First-principles data

According to LDA, ordered AlSb0.75As0.25 (space group Pm-3m, No. 221) (remark: doubtful: the cell and its end members may not have kept one structure) has an excess enthalpy over a mechanical mixture of Fm-3m AlAs and Fm-3m AlSb of 47.80 meV per atom.
At the rev-vdW-DF2 level, ordered AlSb0.5As0.5 (space group P4/mmm, No. 123) (remark: doubtful: the cell and its end members may not have kept one structure) shows an excess enthalpy over a mechanical mixture of Fm-3m AlAs and Fm-3m AlSb of 63.77 meV per atom.